Simulation summary

compound; symmetry; case; method; remark; result
Y2Ru3Co; R-3m; Hf substituting for Y, 12.5% Hf; DFT (PBEsol); -; "DOS within ~0.4 eV of EF 1.108 states/eV per atom; DOS spin polarization near EF -14.23 %; net spin magnetic moment per cell 1.73 Bohr magnetons; maximum spin magnetic moment on a single atom 0.738 Bohr magnetons"
MgLa2Al; P4/mmm, no. 123; neutral La on the Al site, 32-atom cell, from the pure elements; DFT (PBEsol); -; defect formation enthalpy ΔHf 1.0 eV
MnAuO3(100); P21/m, no. 11; 8.9 Å film; r2SCAN+rVV10; not the ground state; maximum spin magnetic moment on a single atom 3.771 Bohr magnetons
FeCoPtNi; I-4m2, no. 119; neutral Ni on the Pt site, 32-atom cell, from the pure elements; DFT (PBEsol); -; defect formation enthalpy ΔHf 0.5 eV
BaCoSi2; -; (100)-oriented slab, about 10 Å thick (on the ordered crystal's own axes); HSE06 hybrid DFT; -; calculated energy band gap 0.0 eV
Pb3S2Se; Cm, no. 8; neutral Se vacancy defect (site 2 of 2), 36-atom cell, from the pure elements; PET-OMAD-S (machine-learned potential); -; defect formation enthalpy ΔHf 2.0 eV
In3FeIr4O14; R-3m, no. 166; -; DFT (PBEsol); -; heat of formation -1.1 eV atom⁻¹
Zr6PtPd; Pm-3, no. 200; Hf-on-Zr substitution, 1 in 24; DFT (PBEsol); -; substitution energy 0.1 eV
Ti3W3Al2C4; P3m1, no. 156; Mo-on-Ti substitution (site 3 of 3), 16.7% Mo; PBEsol+DMFT; -; "largest long-lived d-shell local moment in the paramagnetic state 0.093 Bohr magnetons; largest instantaneous d-shell magnetic moment 1.724 Bohr magnetons"
MgAl2Se4; I-42m, no. 121; -; r2SCAN+D4; -; "calculated maximum gap around the Fermi energy 2.686 eV; calculated energy gap between occupied and unoccupied states 2.686 eV"
FePdMnNi; C2/m, no. 12; -; PET-OMat-S (machine-learned potential); -; cell volume per atom 12 Å³ per atom
TaW5Mo3; P-1, no. 2; neutral W on the Mo site (site 4 of 4), 36-atom cell; r2SCAN meta-GGA; -; "average nearest-neighbor outward relaxation at the defect site 0.003 Å; maximum host-atom displacement Δr_max 0.007 Å"